Calculated properties

According to r2SCAN+rVV10, the etch step (*Si)(*SiH)2SiCl + H2O(g) → (*Si)(*SiH)SiCl(OH) + *SiH2 (H2O breaking the Si-Si chain bond) on Si(110), with one H on each top Si atom (1.25 nm² cell) has a Δμz per cell (TS − initial surface, z pointing out of the surface) of 0.07 e Å, a partial atomic charge (Hirshfeld) of the reacting O in the transition structure of -0.21 e, a partial atomic charge (Hirshfeld) of the reacting H in the transition structure of 0.01 e and a Δμ⊥ per cell (initial surface → adsorbed products, outward positive) of 0.12 e Å. According to binary-encounter-Bethe (BEB) theory on Hartree-Fock orbitals with an ωB97M-V threshold, gaseous SiF4(NH3) (name: amminetetrafluorosilicon) (remark: not checked against measurements; its ionization threshold is unsure) has a total electron-impact ionization cross section at 200 eV of 7.72 Å², a total electron-impact ionization cross section at 500 eV of 5.09 Å² and a total electron-impact ionization cross section at 1000 eV of 3.24 Å².